Computed values

product complex of the gas-phase ligand exchange Ir(CH2CHCH2)(CO)3 + SiH3N(CH3)2 → Ir(N(CH3)2)(CO)3 + SiH3CH2CHCH2, singlet state / ωB97X-D3(BJ) / distance between the Si and C atoms that become bonded in the reaction: 1.89 angstrom / MBO of the Si–C bond that forms in the reaction: 1.02
a-In-Ga-O (cation ratio In:Ga = 1:1), O atom (bonded to 4 In; 2.23 Å from the defect) at interstitial H (charge -1; as H on metal; nearest metals Ga at 1.5 Å, In at 2.0 Å, In at 2.8 Å, Ga at 3.1 Å and In at 3.5 Å) / LAK on r²SCAN geometries (remark: such values missed their lab check; a learned potential made the glass; usually not the lowest form at this charge) / nuclear quadrupole coupling constant C_Q of ¹⁷O: 1.90 MHz
gaseous AsI, name: arsenic monoiodide / binary-encounter-Bethe (BEB) theory on Hartree-Fock orbitals with an ωB97M-V threshold (remark: this method missed its lab check) / maximum total electron ionization cross section σ_max: 9.68 Å²
bixbyite indium oxide (Ia-3), Ga_In–O_i complex, charge +1, spin 1/2, on the In site with 6 O at a mean 2.19 Å, about C1 symmetry, nucleus: Ga with 6 O at 1.90 to 2.21 Å, part of the defect, 2.01 Å from the atom with the most spin / HSE06 (remark: the isotropic part lacks core polarization) / gallium-69 hyperfine parameter along the principal axis of weakest coupling: -31.9 MHz / ⁶⁹Ga principal hyperfine coupling constant (second largest in magnitude): -32.6 MHz / largest-magnitude principal value of the ⁶⁹Ga hyperfine tensor: -34.3 MHz
gas-phase ion-pair formation e⁻ + NiH(iPr-amd) → Ni(iPr-amd)⁺ + H⁻ + e⁻, iPr-amd: N,N'-diisopropylacetamidinato / PBE0-D3(BJ)//ωB97X-D3(BJ) (remark: not checked against measurements) / thermodynamic threshold (T = 0 K): 8.10 eV
gaseous Y(NCO)3, name: tris(isocyanato)yttrium / G0W0@ωB97X-D3(BJ)//ωB97X-D3(BJ) (remark: not checked against measurements) / electron binding energy of occupied level 1, numbered downward from the highest with degenerate levels taken together: 11.0 eV / electron binding energy of occupied level 2, numbered downward from the highest with degenerate levels taken together: 11.2 eV / electron binding energy of occupied level 3, numbered downward from the highest with degenerate levels taken together: 15.4 eV / electron binding energy of occupied level 4, numbered downward from the highest with degenerate levels taken together: 15.7 eV / electron binding energy of occupied level 5, numbered downward from the highest with degenerate levels taken together: 16.1 eV / electron binding energy of occupied level 6, numbered downward from the highest with degenerate levels taken together: 17.5 eV
α-cristobalite SiO2(101) with 4.9 single silanols per nm², loss peak (mostly the O-H stretch of OH bonded to Ge) in the infrared difference spectrum (after less before, reacting groups only, field normal to the surface, 20 cm-1 line width) of the step Ge-O-H* + HfCl4 → Ge-O-HfCl3* + HCl (earlier: GeCl4 binds at O-H and loses Cl as HCl, then H2O replaces the grafted group's Cl with OH, releasing HCl (three times)), 1.6 nm² cell / r²SCAN+rVV10 (remark: not checked against measurements; the product may have lower forms) / loss of infrared intensity per cell, expressed as that of a single line of equal height: 62 km/mol
a-Ga-Zn-O (cation ratio Ga:Zn = 2:1), O atom (bonded to 3 Ga at 1.82 to 2.00 Å), quenched structure 4, no defects / HSE06 on r²SCAN geometries (remark: such values missed their lab check; a learned potential made the glass) / nuclear quadrupole coupling constant C_Q of ¹⁷O: -4.48 MHz
gaseous GaMe3(NH3), name: amminetrimethylgallium / binary-encounter-Bethe (BEB) theory on G0W0 levels//ωB97X-D3(BJ) (remark: not checked against measurements) / electron-impact ionisation rate coefficient for Maxwellian electrons at kT = 2 eV: 5.5e-16 m³/s / electron-impact ionisation rate coefficient for Maxwellian electrons at kT = 3 eV: 4e-15 m³/s / electron-impact ionisation rate coefficient for Maxwellian electrons at kT = 5 eV: 2.5e-14 m³/s / electron-impact ionisation rate coefficient for Maxwellian electrons at kT = 10 eV: 1.2e-13 m³/s
IrCp(CO)2 adsorbed on Ir(211) precovered with 7.7 NH per nm², lateral cell area: 1.82 nm² / optB88-vdW//rev-vdW-DF2 (remark: the same calculation in rev-vdW-DF2 missed its lab check on clean surfaces; an adsorbate's ring lies on the surface, and has nearly left its metal; a pose with a barely broken bond is lower; an adsorbed state may be short-lived; it may split as it lands) / change in adsorption energy relative to the clean surface (positive = weaker binding): 1.98 eV
wurtzite AlN (P63mc), Cr on Al's site, charge -1, spin 2, about C3v symmetry, nucleus: Al with 4 N at 1.88 to 1.90 Å, 5.36 Å from the atom with the most spin, mean of 6 alike / DD-PBE0 on HSE06 geometries / ²⁷Al C_Q: 1.95 MHz / local spin population from Voronoi analysis: 0.001 electrons
free-standing 2H-WSe2 monolayer with an Nb interstitial inside the layer / HSE06 (remark: the same atoms are lower as another defect; such sites, shapes and spins missed their lab check) / total spin magnetization for charge state -1: 0.0 μ_B / shortest Nb–Se interatomic distance at charge -1: 2.52 angstrom / Nb Bader charge, charge state -1: 1.28 e
SiH2I adsorbed on Si-terminated NiSi2(111) precovered with 1.7 PF3 per nm², 1.15 nm² cell / rev-vdW-DF2 (remark: this method missed its lab check on clean surfaces; an adsorbed state may be short-lived) / formation energy relative to SiH4(g), HI(g) and H2(g): -1.69 eV / change in adsorption energy relative to the clean surface (positive = weaker binding): -0.13 eV
O vacancy with added F near the interface of SiO2 on the polar faces of 4H-SiC, a-SiO2, 0.7 Å from interface 2 with the C-terminated (000-1) face of 4H-SiC / HISS (remark: one site in one model; one charge is only metastable; its depth differs with its charge; the same calculation in HSE06 missed its lab check) / thermodynamic charge-state transition energy (+1/0) measured from the valence band top of 4H-SiC: -0.08 eV
TiSi2 (titanium disilicide) (Cmcm), Mn_Si defect, energetically preferred site among the inequivalent ones / r2SCAN (remark: not checked against measurements) / solution energy of Mn relative to bulk Mn and bulk Si: 0.32 eV
Hf(NEtMe)4 adsorbed on bare β-Si3N4(0001), coverage 0.67 per nm², intact / r²SCAN+rVV10 (remark: partly dissociated, with a bond stretched by over 18%; the surface is metastable, as it has a lower form) / shortest Hf-N bond length between adsorbate and surface: 2.30 angstrom / shortest N-Si bond length between adsorbate and surface: 1.79 angstrom / largest change in Hf-N bond length on adsorption: 0.457 angstrom / largest change in C-N bond length on adsorption: 0.057 angstrom / largest change in C-H bond length on adsorption: -0.020 angstrom
zinc-blende boron phosphide, Ta_i defect, charge state +1, free-carrier scattering neglected, defect concentration 1 × 10²⁰ cm⁻³ / r²SCAN + T-matrix and Boltzmann transport (remark: this method missed its lab check on dopants that give free carriers) / lattice thermal conductivity κ_L at 300 K for a boundary mean free path of 20 nm: 19.9 W m-1 K-1 / lattice thermal conductivity κ_L at 300 K for a boundary mean free path of 100 nm: 32.8 W m-1 K-1 / lattice thermal conductivity κ_L at 300 K for a boundary mean free path of 1000 nm: 43.3 W m-1 K-1
bixbyite yttrium oxide, Ti_Y defect, charge 0, spin 1/2, on the Y site with 6 O at a mean 2.28 Å, about S6 symmetry, nucleus: Ti with 6 O at 2.14 to 2.16 Å, part of the defect and with the most spin / PBEsol on HSE06 geometries / local spin population from Voronoi analysis: 0.846 electrons
normal spinel magnesium aluminate, Mn_i defect / DD-RSH-CAM (remark: a lower state may be missing; less sure for a partly filled d or f shell; the host's gap may be too wide; this method missed its lab check) / transition level ε(+3/+4) measured from the VBM: 1.37 eV / transition level ε(+3/+4) measured down from the CBM: 7.87 eV / transition level ε(+2/+3) measured from the VBM: 2.77 eV / transition level ε(+2/+3) measured down from the CBM: 6.46 eV / transition level ε(+1/+2) measured from the VBM: 7.89 eV / transition level ε(+1/+2) measured down from the CBM: 1.35 eV
a single Au adatom on Cu(111) under 3% of biaxial compression / PBEsol (remark: not checked against measurements) / adatom migration barrier for hopping in the most favorable direction: 0.040 eV
gas-phase dissociation Ta(CH2SiMe3)Cl4⁻ → Ta(CH2SiMe3)Cl3⁻ + Cl / ωB97M-V//ωB97X-D3(BJ) (remark: not checked against measurements; a ground state's spin is unsure) / ΔE of dissociation at 0 K: 4.66 eV
a-In-Zn-O (cation ratio In:Zn = 2:1), O atom (bonded to 3 In and 1 Zn; 3.66 Å from the defect) at an O vacancy holding two H (charge 0; as two H on metals; the missing O was bonded to 1 In and 2 Zn; nearest metals Zn at 2.0 Å, In at 2.1 Å, Zn at 2.3 Å, In at 3.4 Å and In at 3.4 Å) / LAK on r²SCAN geometries (remark: such values missed their lab check; a learned potential made the glass) / nuclear quadrupole coupling constant C_Q of ¹⁷O: 2.78 MHz
thermal (non-plasma) ABC-type ALD of Ni on Ni(111) with A = NiCp(NO), B = O2, C = H2, doses: 10 Pa for 2 s then 100 Pa for 10 s then 100 Pa for 10 s, with 5 s purges / a mean-field microkinetic model on optB88-vdW//rev-vdW-DF2 (worse than guessing on published processes) (remark: this model missed its lab check; the model has no sink for the precursor's carbon, so any that stays limits growth; self-limited growth, with solid C favoured) / net per-cycle Ni growth at 200 °C: 1.2 atoms/nm²
amorphous indium gallium zinc oxide with an atomic ratio of In:Ga:Zn = 1:1:2, O atom (neighbours Ga at 1.92 Å (which has 4 O), Ga at 1.99 Å (4 O), In at 2.10 Å (5 O), Zn at 2.32 Å (4 O); 3.8 Å from the defect) at an O vacancy (charge +2; the missing O was bonded to 2 Ga and 1 Zn; nearest metals Zn at 1.9 Å, Ga at 2.2 Å, Zn at 2.5 Å, Zn at 2.6 Å and Ga at 2.9 Å) / r²SCAN with half a core hole (remark: such values missed their lab check; a learned potential made the glass; includes a lasting rearrangement of the glass) / oxygen K-edge absorption threshold shift ΔE relative to the same atom in the absence of the defect: 0.38 eV / O K-edge XAS spectral centroid relative to that of the same atom in the absence of the defect: -0.73 eV
hexagonal lanthanum oxide (P-3m1), V_O–H_i complex, charge +1, at a 6-fold site of O, D3d symmetry, local vibrational mode: the highest of 2 / PBEsol at r²SCAN's lattice (remark: the H fills the vacancy) / harmonic frequency calculated in the 70-atom host supercell with one k-point: 725 cm^-1
excess fluorine atom in a-Ru37Ta37N26, in one cell, at the most stable site, with nearby atoms Ta 2.21, Ta 2.22, N 2.53, Ta 2.55 Å away, without zero-point energy / RPBE on rescaled r²SCAN geometries (remark: not checked against measurements; a learned potential made the glass) / energy of solution per solute atom at the most favorable site with respect to gas-phase F2: -3.52 eV
hydroxylated (-111) face of monoclinic-phase HfO2 with singly coordinated OH at 2.3 nm⁻² and bridging OH at 2.3 nm⁻², band of the torsion of OH bonded to Hf (mixed with the motion of the slab's own bonds; one mode per cell) at the reacting site before the step O-H* + SiH3(NSi2H6) → O-SiH3* + disilazane, A_cell = 1.3 nm² / rev-vdW-DF2 (remark: such values missed their lab check in r2SCAN+rVV10; less sure, as it couples to atoms that were held) / harmonic frequency: 544 cm^-1
interstitial Si atom in the vicinity of the SiO2/Si3N4 interface, 2.4 Å into the amorphous Si3N4 from interface 1, bonded to 2 N + 1 O + 1 Si at charge +2, bonded to 2 N + 1 Si at charge -2, Fermi level at the VBM of amorphous Si3N4, against Si / HSE06 (remark: one site in one model; not checked against measurements) / defect formation energy in charge state +2: -0.62 eV
ordered In0.5Al0.5P (P-4m2), Si_P defect / DD-RSH-CAM (remark: not converged with the cell's size; this method missed its lab check) / transition level ε(0/+1) measured from the VBM: 0.14 eV / transition level ε(0/+1) measured down from the CBM: 2.24 eV
GaP (F-43m), recoiling P atom, bonded to 4 Ga, 144-atom cell at 0 K, kicked about 3° off [110], 33° from pointing at a bonded neighbour, on a line that passes 0.2 Å from the P atom 3.9 Å ahead, one trajectory after a recoil of 15.7 eV / PBEsol on r²SCAN geometries (remark: not checked against measurements) / stored defect energy after relaxation: 3.74 eV
amorphous In-Ga-Zn oxide (In:Ga:Zn = 1:3:6), O atom (neighbours Zn at 1.94 Å (which has 3 O), Ga at 1.94 Å (4 O), Ga at 1.97 Å (4 O), Zn at 2.37 Å (4 O); 2.0 Å from the defect) at an O vacancy (charge +2; the missing O was bonded to 2 Ga and 1 Zn; nearest metals Ga at 1.6 Å, Ga at 2.0 Å, Zn at 2.4 Å, Ga at 3.3 Å and Zn at 3.3 Å) / HSE06 ΔSCF on r²SCAN geometries (remark: not checked against measurements; a learned potential made the glass; includes a lasting rearrangement of the glass; without the cell's charged background, about 0.2 eV higher per unit of positive charge) / O 1s XPS binding energy shift vs. the mean over O atoms in the defect-free film: 1.11 eV
α-alumina (R-3c), Zn_Al–Zr_Al complex, charge-state-specific ground-state geometry / r2SCAN (remark: its two charges lie on unlike sites or axes; not checked against measurements) / transition level ε(−1/0) measured from the VBM: 5.87 eV / rate of change with pressure of E_T − E_V for the (0/-1) level: 12 meV/GPa / rate of change with pressure of E_C − E_T for the (0/-1) level: 38 meV/GPa